When the neutral Y vacancy (VY) in MnYGe (Pnma) (24-atom cell) is calculated with r2SCAN+rVV10, the density of states within about 0.4 eV of the Fermi level is 0.539 states/eV per atom, the spin polarisation near the Fermi level is 4.69 %, the net spin moment of the cell is 1.151 μB and the largest spin moment on one atom is 4.059 μB. When a neutral Pd-on-Li antisite (next to 4 Li and 4 Pd) in Li2PdSb (F-43m) (32-atom cell) is calculated with mBEEF, the density of states within about 0.4 eV of the Fermi level is 0.320 states/eV per atom. We ran r2SCAN on Br substituting for O (site 3 of 8) in SiO2 (P1) (1 in 32) and found that its net spin moment of the cell is 1 μB and its largest spin moment on one atom is 0.295 μB. We ran HSE06 on PdRb₂BrCl₂I (Amm2) and found that its bulk modulus is 10 GPa.